Simulation summary

DFT (r2SCAN) run on (113) tetragonal LuYCo2C2 surface [P42/mcm] finished: workfunction = 3.5 eV
DFT (r2SCAN) run on cubic nickel monosulfide (NiS) [Fm-3m], (211) surface finished: workfunction = 5.8 eV
DFT (r2SCAN) run on (10-1) monoclinic Ta2Se3 surface [P21/m] finished: workfunction = 4.6 eV
DFT (r2SCAN) run on (112) tetragonal Ti3Mn4Al surface [P4/mmm] finished: workfunction = 4.3 eV
r2SCAN+rVV10 run on (10-12) hexagonal CaAuSb surface [P63/mmc] finished: workfunction = 3.6 eV
DFT (r2SCAN) run on (110) orthorhombic TaRuAs surface [Pnma] finished: workfunction = 4.7 eV
DFT (r2SCAN) run on Co2CuGa4 [P4/mmm], (111) surface finished: workfunction = 4.4 eV
DFT (r2SCAN) run on CaSc2Rh3 [P4/mmm], (001) surface finished: workfunction = 2.4 eV
DFT (r2SCAN) run on (100) monoclinic TcNiSi2 surface [P21], nonmagnetic calculation finished: workfunction = 4.7 eV
DFT (r2SCAN) run on (104) monoclinic Co3NiAlSi3 surface [P21], nonmagnetic calculation finished: workfunction = 4.8 eV
DFT (r2SCAN) run on PdGaAl [R-3m], (10-11) surface finished: workfunction = 4.2 eV
DFT (r2SCAN) run on (213) tetragonal MnGa surface [I41/amd] finished: workfunction = 4.3 eV
DFT (r2SCAN) run on (0001) rhombohedral BaCdInBi2 surface [R-3m] finished: workfunction = 4.1 eV